crystal & case & method & remark & ²H C_Q [MHz] & electric-field-gradient (EFG) asymmetry η \\
\hline
amorphous In$_{2}$O$_{3}$ & H atom (neighbours In at 1.84 Å (which has 4 O), In at 2.18 Å (5 O); nearest O at 2.68 and 2.69 Å) at an O vacancy with one H 2.5 Å away (charge -1; as H on metal; the missing O was bonded to 3 In; the metals nearest to the vacant site are In at 1.7 Å, In at 2.0 Å, In at 2.5 Å, In at 3.3 Å and In at 4.0 Å) & HSE06 on r2SCAN geometries & such values missed their lab check, which had only other elements; a learned potential made the glass; it may ionize in a larger cell; metals trap two of the electrons, and in HSE06 such forms are almost never as stable as charge +1 & 0.038 & 0.48 \\
amorphous indium gallium zinc oxide with an atomic ratio of In:Ga:Zn = 3:1:1 & H atom (neighbours In at 1.86 Å (which has 5 O), Ga at 2.04 Å (4 O), In at 2.11 Å (6 O); nearest O at 2.35 and 2.38 Å) at an O vacancy with one H 2.8 Å away (charge -1; as H on metal; the missing O was bonded to 3 In; the metals nearest to the vacant site are In at 1.6 Å, In at 1.8 Å, In at 2.3 Å, In at 3.2 Å and Ga at 3.6 Å) & LAK on r2SCAN geometries & such values missed their lab check, which had only other elements; a learned potential made the glass; it may ionize in a larger cell; metals trap two of the electrons, and in HSE06 such forms are almost never as stable as charge +1; the sign means little, as η is near 1 & 0.028 & 0.99 \\
a-Ga-Zn-O (cation ratio Ga:Zn = 2:1) & H atom (of a hydroxyl; nearest O at 0.973 and 2.12 Å; its O has Ga at 1.93 Å (which has 5 O), Zn at 2.08 Å (5 O), Zn at 2.16 Å (5 O)) at interstitial H (charge +1; as a hydroxyl; nearest metals Zn at 2.4 Å, Ga at 2.4 Å, Ga at 2.5 Å, Zn at 2.6 Å and Ga at 2.7 Å) & LAK on r2SCAN geometries & such values missed their lab check, which had only other elements; a learned potential made the glass & 0.273 & 0.03 \\
amorphous In-Ga-Zn oxide (In:Ga:Zn = 1:1:2) & H atom (neighbours Ga at 1.69 Å (which has 4 O), Zn at 1.72 Å (2 O); nearest O at 2.44 and 2.51 Å) at an O vacancy with one H 2.4 Å away (charge -1; as H on metal; the missing O was bonded to 1 In, 1 Ga and 2 Zn; the metals nearest to the vacant site are Zn at 1.5 Å, Zn at 1.6 Å, In at 2.0 Å, Ga at 3.0 Å and Ga at 3.6 Å) & r2SCAN & such values missed their lab check, which had only other elements; a learned potential made the glass; it may ionize in a larger cell; metals trap two of the electrons, and in HSE06 such forms are almost never as stable as charge +1; includes a lasting rearrangement of the glass & 0.070 & 0.21 \\
non-crystalline InGaZnO$_{4}$ formed by cooling at 3 kelvin per picosecond & H atom (of a hydroxyl; nearest O at 1.032 and 1.50 Å; its O has Zn at 1.90 Å (which has 4 O), Zn at 1.95 Å (4 O), Zn at 2.03 Å (5 O)) at interstitial H (charge +1; as a hydroxyl; nearest metals Zn at 2.3 Å, Zn at 2.4 Å, Zn at 2.5 Å, Ga at 2.6 Å and In at 2.9 Å) & r2SCAN & such values missed their lab check, which had only other elements; a learned potential made the glass; includes a lasting rearrangement of the glass & 0.128 & 0.07 \\
a-In-Ga-O (cation ratio In:Ga = 2:1) & H atom (of a hydroxyl; nearest O at 0.983 and 1.90 Å; its O has Ga at 1.94 Å (which has 5 O), In at 2.26 Å (4 O), In at 2.50 Å (6 O)) at interstitial H (charge -1; as a hydroxyl; nearest metals Ga at 2.5 Å, In at 2.7 Å, In at 2.8 Å, In at 3.0 Å and In at 3.1 Å) & r2SCAN & such values missed their lab check, which had only other elements; a learned potential made the glass; it may ionize in a larger cell; metals trap two of the electrons, and in HSE06 such forms are almost never as stable as charge +1; includes a lasting rearrangement of the glass & 0.238 & 0.02 \\
amorphous indium gallium zinc oxide with an atomic ratio of In:Ga:Zn = 3:2:1 & H atom (of a hydroxyl; nearest O at 1.021 and 1.60 Å; its O has Ga at 2.05 Å (which has 5 O), In at 2.25 Å (3 O), In at 2.28 Å (6 O)) at interstitial H (charge -1; as a hydroxyl; nearest metals Ga at 2.3 Å, Ga at 2.5 Å, In at 2.6 Å, In at 3.1 Å and In at 3.2 Å) & LAK on r2SCAN geometries & such values missed their lab check, which had only other elements; a learned potential made the glass; metals trap two of the electrons, and in HSE06 such forms are almost never as stable as charge +1; includes a lasting rearrangement of the glass & 0.154 & 0.09 \\
a-In-Ga-O (cation ratio In:Ga = 1:2) & H atom (neighbours Ga at 1.63 Å (which has 4 O), Ga at 1.95 Å (5 O); nearest O at 2.44 and 2.44 Å) at interstitial H (charge -1; as H on metal; nearest metals Ga at 1.6 Å, Ga at 2.0 Å, Ga at 2.9 Å, Ga at 3.0 Å and In at 3.1 Å) & r2SCAN & such values missed their lab check, which had only other elements; a learned potential made the glass; usually not the lowest form at this charge & 0.068 & 0.17 \\
amorphous Ga$_{2}$O$_{3}$ & H atom (of a hydroxyl; nearest O at 0.978 and 1.91 Å; its O has Ga at 1.88 Å (which has 4 O), Ga at 1.96 Å (6 O)) at interstitial H (charge +1; as a hydroxyl; nearest metals Ga at 2.4 Å, Ga at 2.5 Å, Ga at 2.5 Å, Ga at 2.6 Å and Ga at 3.0 Å) & LAK on r2SCAN geometries & such values missed their lab check, which had only other elements; a learned potential made the glass & 0.246 & 0.07 \\
amorphous indium gallium zinc oxide with an atomic ratio of In:Ga:Zn = 1:2:1 & H atom (neighbours Zn at 1.76 Å (which has 3 O), In at 1.99 Å (5 O); nearest O at 2.75 and 2.79 Å) at an O vacancy holding two H (charge +2; as one H on metal and a hydroxyl; the missing O was bonded to 2 In, 1 Ga and 1 Zn; nearest metals Zn at 2.0 Å, In at 2.2 Å, In at 2.3 Å, Ga at 2.5 Å and In at 3.4 Å) & HSE06 on r2SCAN geometries & such values missed their lab check, which had only other elements; a learned potential made the glass; the sign means little, as η is near 1 & 0.035 & 0.99 \\
amorphous In-Ga-Zn oxide (In:Ga:Zn = 1:3:6) & H atom (of a hydroxyl; nearest O at 0.987 and 1.75 Å; its O has Ga at 2.00 Å (which has 5 O), Zn at 2.10 Å (4 O), Zn at 2.15 Å (3 O)) at interstitial H (charge -1; as a hydroxyl; nearest metals Zn at 2.6 Å, Zn at 2.6 Å, Zn at 2.6 Å, Ga at 2.6 Å and Zn at 2.8 Å) & r2SCAN & such values missed their lab check, which had only other elements; a learned potential made the glass; it may ionize in a larger cell; metals trap two of the electrons, and in HSE06 such forms are almost never as stable as charge +1; includes a lasting rearrangement of the glass & 0.225 & 0.03 \\
a-Ga-Zn-O (cation ratio Ga:Zn = 1:2) & H atom (of a hydroxyl; nearest O at 0.968 and 2.51 Å; its O has Zn at 2.05 Å (which has 4 O), Ga at 2.19 Å (5 O), Zn at 2.19 Å (5 O)) at interstitial H (charge -1; as a hydroxyl; nearest metals Zn at 2.5 Å, Zn at 2.6 Å, Ga at 2.7 Å, Zn at 2.7 Å and Ga at 2.7 Å) & LAK on r2SCAN geometries & such values missed their lab check, which had only other elements; a learned potential made the glass; metals trap two of the electrons, and in HSE06 such forms are almost never as stable as charge +1; includes a lasting rearrangement of the glass & 0.298 & 0.04 \\
a-In-Zn-O (cation ratio In:Zn = 2:1) & H atom (neighbours In at 1.91 Å (which has 3 O), In at 1.93 Å (5 O); nearest O at 2.67 and 2.69 Å) at an O vacancy with one H 2.5 Å away (charge -1; as H on metal; the missing O was bonded to 4 In; the metals nearest to the vacant site are In at 1.6 Å, In at 1.9 Å, In at 2.4 Å, In at 2.6 Å and Zn at 3.6 Å) & r2SCAN & such values missed their lab check, which had only other elements; a learned potential made the glass; it may ionize in a larger cell; metals trap two of the electrons, and in HSE06 such forms are almost never as stable as charge +1 & 0.040 & 0.44 \\
a-In-Zn-O (cation ratio In:Zn = 5:1) & H atom (of a hydroxyl; nearest O at 1.002 and 1.73 Å; its O has In at 2.14 Å (which has 4 O), In at 2.20 Å (5 O), In at 2.58 Å (6 O)) at an O vacancy holding two H (charge +2; as one H on metal and a hydroxyl; the missing O was bonded to 3 In; nearest metals In at 1.9 Å, In at 2.2 Å, In at 2.7 Å, In at 3.1 Å and In at 3.3 Å) & r2SCAN & such values missed their lab check, which had only other elements; a learned potential made the glass & 0.188 & 0.03 \\
a-Ga-Zn-O (cation ratio Ga:Zn = 5:1) & H atom (of a hydroxyl; nearest O at 0.974 and 2.01 Å; its O has Ga at 1.92 Å (which has 4 O), Ga at 2.17 Å (5 O)) at interstitial H (charge -1; as a hydroxyl; nearest metals Ga at 2.5 Å, Ga at 2.8 Å, Ga at 2.8 Å, Ga at 2.8 Å and Zn at 3.2 Å) & LAK on r2SCAN geometries & such values missed their lab check, which had only other elements; a learned potential made the glass; metals trap two of the electrons & 0.266 & 0.09 \\
amorphous In-Zn oxide (In:Zn = 1:3) & H atom (of a hydroxyl; nearest O at 0.993 and 1.86 Å; its O has Zn at 1.99 Å (which has 4 O), Zn at 1.99 Å (3 O), Zn at 2.25 Å (4 O)) at an O vacancy holding two H (charge +2; as one H on metal and a hydroxyl; the missing O was bonded to 4 Zn; nearest metals Zn at 1.9 Å, Zn at 1.9 Å, Zn at 2.1 Å, Zn at 3.2 Å and Zn at 3.4 Å) & HSE06 on r2SCAN geometries & such values missed their lab check, which had only other elements; a learned potential made the glass & 0.216 & 0.04 \\
a-In-Zn-O (cation ratio In:Zn = 1:5) & H atom (of a hydroxyl; nearest O at 0.994 and 3.08 Å; its O has Zn at 1.91 Å (which has 4 O), Zn at 1.94 Å (4 O), Zn at 2.13 Å (5 O)) at interstitial H (charge -1; as a hydroxyl; nearest metals Zn at 2.0 Å, Zn at 2.3 Å, Zn at 2.5 Å, Zn at 2.5 Å and Zn at 2.8 Å) & r2SCAN & such values missed their lab check, which had only other elements; a learned potential made the glass; it may ionize in a larger cell; metals trap two of the electrons, and in HSE06 such forms are almost never as stable as charge +1 & 0.214 & 0.07 \\
amorphous indium gallium zinc oxide with an atomic ratio of In:Ga:Zn = 2:1:2 & H atom (of a hydroxyl; nearest O at 0.992 and 1.73 Å; its O has Zn at 1.92 Å (which has 4 O), In at 2.46 Å (4 O), In at 2.59 Å (6 O)) at interstitial H (charge -1; as a hydroxyl; nearest metals Zn at 2.5 Å, In at 2.8 Å, In at 3.0 Å, In at 3.1 Å and Zn at 3.2 Å) & HSE06 on r2SCAN geometries & such values missed their lab check, which had only other elements; a learned potential made the glass; metals trap two of the electrons, and in HSE06 such forms are almost never as stable as charge +1 & 0.217 & 0.05 \\
a-Ga-Zn-O (cation ratio Ga:Zn = 1:1) & H atom (neighbours Ga at 1.54 Å (which has 3 O); nearest O at 2.87 and 2.88 Å) at an O vacancy holding two H (charge 0; as two H on metals; the missing O was bonded to 2 Ga and 1 Zn; nearest metals Ga at 1.7 Å, Ga at 2.9 Å, Ga at 3.1 Å, Zn at 3.6 Å and Ga at 3.7 Å) & LAK on r2SCAN geometries & such values missed their lab check, which had only other elements; a learned potential made the glass; includes a lasting rearrangement of the glass & 0.084 & 0.04 \\
amorphous indium gallium zinc oxide with an atomic ratio of In:Ga:Zn = 1:4:1 & H atom (neighbours Ga at 1.58 Å (which has 3 O), Ga at 2.12 Å (4 O); nearest O at 2.67 and 2.78 Å) at interstitial H (charge -1; as H on metal; nearest metals Ga at 1.6 Å, Ga at 2.1 Å, In at 3.1 Å, Ga at 3.3 Å and Ga at 3.4 Å) & LAK on r2SCAN geometries & such values missed their lab check, which had only other elements; a learned potential made the glass; usually not the lowest form at this charge; includes a lasting rearrangement of the glass & 0.075 & 0.14 \\
amorphous indium gallium zinc oxide with an atomic ratio of In:Ga:Zn = 2:1:1 & H atom (neighbours In at 1.79 Å (which has 5 O), In at 1.86 Å (4 O); nearest O at 2.42 and 2.47 Å) at an O vacancy holding two H (charge 0; as two H on metals; the missing O was bonded to 1 In, 2 Ga and 1 Zn; nearest metals Ga at 1.7 Å, Zn at 1.8 Å, In at 2.2 Å, Ga at 3.1 Å and In at 3.7 Å) & LAK on r2SCAN geometries & such values missed their lab check, which had only other elements; a learned potential made the glass & 0.078 & 0.33 \\
amorphous Ga-Zn oxide (Ga:Zn = 1:5) & H atom (neighbours Zn at 1.67 Å (which has 2 O), Ga at 1.79 Å (4 O); nearest O at 2.55 and 2.56 Å) at an O vacancy with one H 2.5 Å away (charge -1; as H on metal; the missing O was bonded to 1 Ga and 3 Zn; the metals nearest to the vacant site are Ga at 1.6 Å, Zn at 1.6 Å, Zn at 1.7 Å, Zn at 2.5 Å and Ga at 3.2 Å) & HSE06 on r2SCAN geometries & such values missed their lab check, which had only other elements; a learned potential made the glass; metals trap two of the electrons, and in HSE06 such forms are almost never as stable as charge +1 & 0.072 & 0.24 \\
a-In-Zn-O (cation ratio In:Zn = 1:2) & H atom (neighbours Zn at 1.63 Å (which has 3 O), Zn at 1.70 Å (3 O); nearest O at 2.48 and 2.68 Å) at an O vacancy holding one H (charge -1; as H on metal; the missing O was bonded to 5 Zn; nearest metals Zn at 1.8 Å, Zn at 1.9 Å, Zn at 2.1 Å, Zn at 2.2 Å and Zn at 2.3 Å) & r2SCAN & such values missed their lab check, which had only other elements; a learned potential made the glass; it may ionize in a larger cell; metals trap two of the electrons, and in HSE06 such forms are almost never as stable as charge +1 & 0.060 & 0.60 \\
amorphous indium gallium zinc oxide with an atomic ratio of In:Ga:Zn = 2:1:3 & H atom (neighbours Zn at 1.68 Å (which has 3 O), Zn at 1.86 Å (4 O); nearest O at 2.66 and 2.69 Å) at interstitial H (charge -1; as H on metal; nearest metals Zn at 1.7 Å, Zn at 1.9 Å, Zn at 2.5 Å, Zn at 2.8 Å and Zn at 3.1 Å) & LAK on r2SCAN geometries & such values missed their lab check, which had only other elements; a learned potential made the glass; usually not the lowest form at this charge; includes a lasting rearrangement of the glass & 0.060 & 0.10 \\